Calculations on Sn-doped polar orthorhombic (Pca2_1) HfO2 with Sn on 6.25% of the cation sites and uncompensated vacancies on 3.12% of the O sites (zero pressure, one Hf30Sn2O62 SQS) with HSE06 hybrid DFT (remark: not checked against measurements) yield a Hill bulk modulus of 190 GPa and a Hill shear modulus of 105 GPa.
Calculations on an unsupported 3-cation-layer Hf0.5Zr0.5O2 (201) slab cleaved from the antipolar Pbca phase (bare slab with cations ordered in alternating Hf and Zr planes, Miller indices for a 10.0 × 5.2 × 5.1 Å cell) with one-shot HSE06 on r²SCAN+rVV10 orbitals and geometries (remark: not checked against measurements; the film left that phase as it relaxed, and what it became depends on the search; the k-mesh can miss a band edge) yield an ionisation energy (face with the higher vacuum level) of 7.63 eV, an ionisation energy (face with the lower vacuum level) of 7.59 eV, an electron affinity (face with the higher vacuum level) of 2.17 eV, an electron affinity (face with the lower vacuum level) of 2.13 eV and a calculated band gap (counting any surface states) of 5.46 eV.
With PBE0-D3(BJ)/SMD//B3LYP-D4, we obtain for Ge-Si cleavage by aqueous HF/CH3COOH in a GeH2(SiH3)-SiH3 cluster representing SiGe (1 M pre-complexed etchant, +3 explicit H2O, direct reaction, no adduct formed) (remark: this method missed its lab check; ωB97M-V's barriers for Ge and SiGe are far above those from measured etch rates) a Gibbs energy barrier at 25 °C (largest rise from the reactants or any minimum reached first) of 167.2 kJ/mol and a log10 of the Eyring rate per bond in s⁻¹ (25 °C, 1 mol/L of preassociated etchant) of -16.5.
With r²SCAN ΔSCF on r²SCAN+rVV10 geometries, we obtain for a C atom (bonded to 3 H and C; 1.4 Å above the adsorbate-free surface's top heavy atom; one of 2 alike) of intact adsorbed InEt3 on α-cristobalite SiO2(101) surface with 4.9 single silanol groups per nm² (coverage 0.61 × 10¹⁴ cm⁻²) (remark: its lab check passed, but had no case like this) a core-level C 1s binding energy (from the vacuum level of the adsorbate-free surface, calibrated to one measured line) of 289.36 eV.
With r²SCAN+rVV10, we obtain for C6H6 adsorbed on bare Ru(0001) (1.01 nm² cell) a shortest distance from the molecule's C to the surface's Ru of 2.14 Å, an elongation of the molecule's most stretched C-C bond on adsorption of 4 % and a net Bader charge of the adsorbed molecule of -0.39 e.
With optB88-vdW on rev-vdW-DF2 geometries, we obtain for an ordered monolayer of the silanetriol C11H26O4Si (O-H* + R-Si(OH)3 → O-Si(OH)2R* + H2O, R = 11-hydroxyundecyl) on (0001) surface of β-Si3N4 with OH and NH coverages of 6.0 and 6.0 nm⁻² (surface density 4 molecules per nm², 2 in each cell) (remark: not checked against measurements; the silanes aren't cross-linked) a reaction energy per molecule (from the uncoated surface and the gas, negative if favourable) of -1.59 eV.
With r²SCAN+rVV10, we obtain for wurtzite ZnO with 8.33% Li and 8.33% In on the cation sublattice (zero pressure, one Zn40Li4In4O48 SQS) an effective coordination number of Zn of 3.9, a mean bond length of Zn of 1.966 Å, an effective coordination number of Li of 3.8, a mean bond length of Li of 1.967 Å, an effective coordination number of In of 4.1 and a mean bond length of In of 2.068 Å.
With r2SCAN meta-GGA, we obtain for the Ru(0001)/LaSi2(100) contact with hcp Ru below and ThSi2-type LaSi2 above (bottom-to-top order, 30:3 surface-cell match, maximum strain 1.5%, 26° twist between close-packed rows of successive crystals) (remark: this method missed its lab check; an idealized interface) a work of adhesion (between the lower Ru and the upper LaSi2) of 2.94 J/m².
With PBEsol + Landauer transport, we obtain for Al at the Σ9 symmetric tilt GB in fcc Ir with boundary plane (221) and tilt axis [1-10] (substitutional (Ir replaced), solute loading 1.13 atoms per nm²) (remark: the same calculation in r2SCAN missed its lab check on pure metals' clean boundaries; may not be converged) a specific resistance added to the clean boundary's of 0.081 fΩ m², a specific resistance of 0.691 fΩ m², a mean electron reflection probability of 57.7 % and a Landauer conductance per area of 0.8351 ×10¹⁵ S/m².
Calculations on 3C-SiC (space group F-43m) with 1.56% of the Si atoms replaced by P (7.6×10²⁰ cm⁻³) (without spin-orbit coupling, periodic arrangement of neutral dopant atoms, undoped bulk r2SCAN cell dimensions) with TASK on r²SCAN geometries (remark: not checked against measurements) yield a Fermi level above the conduction band edge of 0.444 eV.
Calculations on an In atom (bonded to 4 O at 2.05 to 2.11 Å) in amorphous In-Ga-Zn oxide (In:Ga:Zn = 1:1:2) (defect-free, quenched sample 3) with r²SCAN with semicore states (remark: such values missed their lab check, which had only other elements; a learned potential made the glass) yield a quadrupole coupling C_Q of ¹¹⁵In of -168 MHz.
With B2GP-PLYP-D3(BJ)//ωB97X-D3(BJ), we obtain for dissociative electron attachment to gas-phase CF3NF2 producing CF3⁻ and NF2 (parent molecule: pentafluoromethylamine) (remark: not checked against measurements) a thermochemical threshold energy at 0 K of 0.88 eV.